{"compound": "Ga6PAs5", "space_group": "#5", "system": "+3% uniaxial strain along [100]", "method": "PBEsol", "V/N [Å³ per atom]": 22.5}
{"compound": "NiAg2Sn4", "space_group": "C2/m", "method": "optB88-vdW", "V/N [Å³ per atom]": 22.5}
{"compound": "TlHg2CuSe4", "space_group": "#8", "method": "r²SCAN", "V/N [Å³ per atom]": 27.6}
{"compound": "In2Ta3Te6", "space_group": "#155", "method": "HSE06", "V/N [Å³ per atom]": 28.6}
{"compound": "BiIn4As2Sb", "space_group": "#115", "method": "r²SCAN", "V/N [Å³ per atom]": 32.6}
{"compound": "Fe4MoTa", "space_group": "#164", "method": "r²SCAN", "V/N [Å³ per atom]": 13.2}
{"compound": "Al4AgCo3", "space_group": "#123", "system": "at 3 GPa", "method": "AM05", "V/N [Å³ per atom]": 12.2}
{"compound": "AuV5C2", "space_group": "#71", "method": "PBEsol", "V/N [Å³ per atom]": 11.5}
{"compound": "Au4Si", "space_group": "I-42m", "method": "r²SCAN", "V/N [Å³ per atom]": 18.0}
{"compound": "Al5Rh6Ta", "space_group": "#65", "method": "MACE-MPA-0 (machine-learned potential)", "V/N [Å³ per atom]": 14.0}
{"compound": "Al4FeMn3", "space_group": "#123", "method": "PBEsol", "V/N [Å³ per atom]": 12.2}
{"compound": "Ga3InPSb3", "space_group": "#38", "method": "r²SCAN", "V/N [Å³ per atom]": 28.0}